| compound | space group | case | functional | remark | result |
|---|---|---|---|---|---|
| hexagonal aluminum diboride (AlB₂) | No. 191 | -2% uniaxial strain along [1-100] | hybrid DFT (HSE06) | - | calculated bandgap 0.0 eV |
| rhombohedral lithium scandate (LiScO₂) | No. 166 | - | B3LYP | doubtful: the cell is unstable against strain in DFT | elastic stiffness c11 229.4 GPa; elastic stiffness c12 63.62 GPa; elastic stiffness c13 44.47 GPa; elastic stiffness c33 299.7 GPa; elastic stiffness c44 -8.65 GPa |
| rhombohedral TaS₂H | No. 160 | - | rMS-RPBEl | doubtful | effective mass of electrons 0.40 mₑ |
| hexagonal Co₄PdCu | No. 174 | - | PET-OMat-S (machine-learned potential) | - | formation enthalpy 0.1 eV/atom |